bare Ta(110) slab, surface Ta atom (bonded to 10 Ta, and to 3 C of the adsorbate; 0.1 Å below the adsorbate-free surface's top heavy atom) beside reacted hexafluorobutadiene (split into 4 × F (on Ta) and C4F2 (on Ta)), surface concentration Γ = 0.81 nm⁻² / r2SCAN on r2SCAN+rVV10 geometries (remark: other products may be lower) / ground-state partial charge on Ta from Bader analysis 0.48 e / Bader charge of Ta with the core hole (hole charge included) -0.23 e